Calculated properties

formula, symmetry, system, functional, remark, result
Sc2S2Te, Immm, -, GLLB-SC, -, conduction-band effective mass 0.68 m_0
CsHgNO3Cl2, P63/mmc, -, HSE06 hybrid DFT, doubtful: it relaxed to a cell whose proportions differ from the given one's by over 8%, average volume per atom 23.8 Å3/atom
Ta4Mo3Ir, Pmmm, -, HSE06 hybrid DFT, -, ΔEf -0.41 eV per atom
CaPdPO6, P312, -3.6% (0001) biaxial strain, r2SCAN meta-GGA, -, cell parameter a 4.702 angstrom; unit-cell edge length c 5.161 angstrom; ρ_calc 4.595 g/cm³; average nearest-neighbor distance 1.785 angstrom; distance from phosphorus to the closest atom in its first coordination shell 1.685 angstrom; longest P bond length in the first coordination shell 1.685 angstrom
CaFe2Si2, I4/mmm, -2% uniaxial strain along [001], DFT (PBEsol), -, mean ε_trans 0.791 %
ordered Cd0.6Zn0.4Se0.6Te0.4, Cm, -0.75% [100] uniaxial strain, DFT (PBEsol), -, conduction-band effective mass 0.06 m_0
K3NbO2SeS, Cmc2_1, -, DFT (PBEsol), -, hole eff. mass (directional harmonic avg.) 1.787 m_0; ΔE relative to the Cm configuration 0.235 meV atom⁻¹
Pb2Cd2SnS5, I4mm, "ε_biax = +1% in the (110) plane, all other strains zero", HSE06 hybrid DFT, -, average nearest-neighbor distance 2.663 angstrom; distance from tin to the closest atom in its first coordination shell 2.613 angstrom; longest Sn bond length in the first coordination shell 3.700 angstrom
Au6InO8, Fm-3m, -, MACE-MPA-0 (machine-learned potential), -, B0 107 GPa
Pb3WO6, Fm-3m, at p = 3 GPa, DFT (PBEsol), -, average volume per atom 15.3 Å3/atom
HfIrAg, Cmcm, on the lattice of HfIrCu, HSE06 hybrid DFT, -, DOS near EF (about ±0.2 eV) 0.320 states/eV per atom
double perovskite Ca2MgWO6, -, -, AK13, -, absorption edge at α = 10 μm⁻¹ 4.073 eV; R at 589 nm 13.38 %; index of refraction at 589 nm 2.153; 589 nm extinction coefficient 0.000; index of refraction at 193 nm 1.050; 193 nm extinction coefficient 0.471